Calculated properties

r²SCAN+U run on NiMnO(AsO₄) (space group C2/c, no. 15) finished: volume = 12 Å³ per atom
HSE06 run on BiMnO3 (space group C2/c) finished: energy of formation = -1.4 eV per atom
r²SCAN+U+rVV10 fit to orders, mean field run on RbVF3 (space group Pm-3m) finished: mean-field Néel temperature by the fit to orders = 136 K
HSE06 run on LiBa2AgP2 (space group P-6m2) finished: computed least direct gap = 1.37 eV, density = 4.85 g/cm³, energy above competing phases = 0 meV/atom
r²SCAN+U run on Li₄Fe₃F₁₂ (space group C2, no. 5) finished: density = 3.58 g/cm³, energy above competing phases = 16 meV/atom
r2SCAN run on Sr₂NiH₆ (space group I4/mmm, no. 139) finished: computed band gap = 0.0 eV
r2SCAN run on Hf2Os3IrGe2 (space group P-4m2) finished: energy of formation = -0.3 eV per atom
r²SCAN+rVV10 run on Rb₃K₃Ag₂O₂ (space group R3̄m, no. 166) finished: net moment = 0.0 μB per atom
HSE06 run on Cs2PtP2 (space group C2/m) finished: computed band gap = 1.7 eV
r2SCAN run on Nb4WN3H2 (space group P-6m2) finished: largest atomic moment = 0.24 μB, magnetisation = 0.10 T, size of the spin polarisation at Fermi level = 23 %, lead of parallel spins over the best other order = 0.0 meV per magnetic atom
r2SCAN run on beta-TiBr₃, bands: r2scan finished: width W of the frontier d bands = 3.48 eV, strongest hopping in the frontier d bands = 0.598 eV, dimensions in which the strong hoppings join the ions = 1, spread of the frontier d orbitals' levels = 1.54 eV
r2SCAN run on Si₅O₇Cl₆ (space group C2, no. 5), without spin polarization finished: density = 1.90 g/cm³, cohesive energy = 5.18 eV/atom
r2SCAN run on BaS (space group P6₃/mmc, no. 194) finished: density = 4.23 g/cm³, energy above competing phases = 104 meV/atom, cohesive energy = 4.82 eV/atom [expt.: BaS (Fm-3m): cohesive energy = 4.7 eV per atom (from formation heats); BaS (cubic, Fm-3m): density = 4.33 g/cm³ (theoretical density)]
r²SCAN linear response, mean field run on NiTcO₃ (space group P3̄1c, no. 163), transition: Néel finished: mean-field Néel temperature by linear response = 1240 K
r²SCANh run on CsAs₃O₄Cl₂ (space group P1, no. 1) finished: computed least direct gap = 4.91 eV, density = 3.30 g/cm³, energy above competing phases = 38 meV/atom
r2SCAN run on beta-AgVO3 (space group Cm) finished: density = 5.51 g/cm³, energy above competing phases = -11 meV/atom, cohesive energy = 5.07 eV/atom [expt.: AgVO3 (orthorhombic): density = 5200 kg/m³]